Computed values

1. TiMoGe (titanium molybdenum germanide) [I4/mmm, #139]: r2SCAN+SOC DOS within ~0.2 eV of E<sub>F</sub> 0.618 states/eV per atom
2. intermetallic PdAuIn<sub>2</sub> [Fm-3m, #225], at the lattice parameters of PdNiIn<sub>2</sub>: SCAN DOS within ~0.2 eV of E<sub>F</sub> 0.223 states/eV per atom, average band velocity magnitude at E<sub>F</sub> 12.45 10⁵ m/s